First-principles data

HfZr2TiSi8 (#38), W on the Zr site (W_Zr), substituted fraction x = 1/8; rev-vdW-DF2; density of states within about 0.4 eV of the Fermi level 0.326 states/eV per atom
La2Ni3Au4 (#69); WC; density of states within about 0.4 eV of the Fermi level 0.574 states/eV per atom
hexagonal Sb2Te, Cd on the Sb site (Cd_Sb) (site 3 of 3), substituted fraction x = 1/24; MS-PBEl; density of states within about 0.4 eV of the Fermi level 0.253 states/eV per atom
CaNi4Sb2 (#136); hybrid DFT (HSE06); density of states within about 0.4 eV of the Fermi level 0.542 states/eV per atom
Zr2TaC2 (#15), neutral Zr vacancy (V_Zr) (site 2 of 2), 30-atom simulation cell; hybrid DFT (HSE06); density of states within about 0.4 eV of the Fermi level 0.326 states/eV per atom
CsCl-type YIn, neutral C interstitial (C_i), 32-atom simulation cell; DFT (r2SCAN); density of states within about 0.4 eV of the Fermi level 0.505 states/eV per atom
La3ScSn12 (#123); DFT (r2SCAN); density of states within about 0.4 eV of the Fermi level 0.531 states/eV per atom
ScFe2Pt9 (#123), Co on the Pt site (Co_Pt) (site 4 of 4), 11.1% Co substitution; hybrid DFT (HSE06) (remark: not the ground state); density of states within about 0.4 eV of the Fermi level 0.299 states/eV per atom; spin polarisation near the Fermi level -11.36 %; net spin moment of the cell 12.42 μB; largest spin moment on one atom 3.873 μB
Mg2Pt5AsP (#99); LAK; density of states within about 0.4 eV of the Fermi level 0.338 states/eV per atom
CoAl6Si2 (#189), Ge on the Si site (Ge_Si), 25% Ge substitution; TASK; density of states within about 0.4 eV of the Fermi level 0.198 states/eV per atom
Sr2Pd3AsP2 (Immm), neutral Sr vacancy (next to 4 As, 2 P and 8 Pd), 32-atom cell; r2SCAN+SOC; density of states within about 0.4 eV of the Fermi level 0.414 states/eV per atom
L10 VIr, Al on the vanadium site (Al_V), substituted fraction x = 1/16; SG4; density of states within about 0.4 eV of the Fermi level 1.029 states/eV per atom
Ba3Zn4Si4 (#12), Al on the Zn site (Al_Zn) (4-fold site), substituted fraction x = 1/12; r2SCAN+D3(BJ)-ATM; density of states within about 0.4 eV of the Fermi level 0.306 states/eV per atom
Ba8RhAu4 (#166); DFT-PBEsol; density of states within about 0.4 eV of the Fermi level 0.710 states/eV per atom
Zr3InC (#63), Sn on the In site (Sn_In), substituted fraction x = 1/6; DFT-PBEsol; density of states within about 0.4 eV of the Fermi level 0.666 states/eV per atom
Y3Co3In (#63); DFT-PBEsol; density of states within about 0.4 eV of the Fermi level 0.938 states/eV per atom; spin polarisation near the Fermi level -7.71 %; largest spin moment on one atom 0.481 μB
Hf3Zr2C2N3 (#8), Cl on the C site (Cl_C) (next to 3 Hf and 3 Zr), substituted fraction x = 1/6; DFT (r2SCAN); density of states within about 0.4 eV of the Fermi level 0.260 states/eV per atom
Zr2PtPdCu2In2 (#115), neutral Zr-on-Pt antisite defect (Zr_Pt), 32-atom simulation cell; MS1; density of states within about 0.4 eV of the Fermi level 0.529 states/eV per atom
La2Co2GeSi (#99); hybrid DFT (HSE06) (remark: doubtful: it relaxed to a cell whose proportions differ from the given one's by over 8%); density of states within about 0.4 eV of the Fermi level 0.304 states/eV per atom; spin polarisation near the Fermi level -2.57 %; largest spin moment on one atom 1.924 μB
Y2Ni4ZnAs3 (#115), neutral Y vacancy (V_Y), 30-atom simulation cell; DFT (LDA); density of states within about 0.4 eV of the Fermi level 0.610 states/eV per atom
BaSrCa2Cu (#10); DFT (r2SCAN); density of states within about 0.4 eV of the Fermi level 0.960 states/eV per atom
SrCu12 (#12), neutral Cu vacancy (V_Cu) (14-fold site), 26-atom simulation cell; DFT (r2SCAN); density of states within about 0.4 eV of the Fermi level 0.309 states/eV per atom
Ti5Ta5Si6 (#38), neutral Ti-on-Ta antisite defect (Ti_Ta) (next to 5 Si, 4 Ta and 6 Ti), 32-atom simulation cell; HSEsol; density of states within about 0.4 eV of the Fermi level 0.522 states/eV per atom
Ca3Pt3Cu (#63), neutral C interstitial (C_i), 42-atom simulation cell; DFT (r2SCAN); density of states within about 0.4 eV of the Fermi level 0.379 states/eV per atom
SmRh (#221); DFT (LDA); density of states within about 0.4 eV of the Fermi level 4.292 states/eV per atom; spin polarisation near the Fermi level 87.73 %; largest spin moment on one atom 5.443 μB
RuRh7 (#225); HSE12; density of states within about 0.4 eV of the Fermi level 0.798 states/eV per atom
PdAu6 (#123), neutral Pd vacancy (V_Pd), 28-atom simulation cell; DFT-PBEsol; density of states within about 0.4 eV of the Fermi level 0.297 states/eV per atom
MnFe6Ga6 (#71); hybrid DFT (HSE06); density of states within about 0.4 eV of the Fermi level 0.287 states/eV per atom; spin polarisation near the Fermi level -42.55 %; largest spin moment on one atom 4.141 μB
PtPd3Te8 (P-3m1); DFT-PBEsol; density of states within about 0.4 eV of the Fermi level 0.451 states/eV per atom
Hf3ZrC2N2 (#160), B on the C site (B_C) (next to 3 Hf and 3 Zr), substituted fraction x = 1/8; GAM; density of states within about 0.4 eV of the Fermi level 0.230 states/eV per atom
LaNi2In (#51), Pb on the In site (Pb_In), substituted fraction x = 1/8; HISS; density of states within about 0.4 eV of the Fermi level 0.390 states/eV per atom
Au6CuAgSn6 (#146); DFT-PBEsol; density of states within about 0.4 eV of the Fermi level 0.346 states/eV per atom; highest zone-centre vibration of the computed cell 166.6 cm⁻¹; energy of mixing from Au3AgSn3 and Au3CuSn3 in the R-3 structure 0.010 meV/atom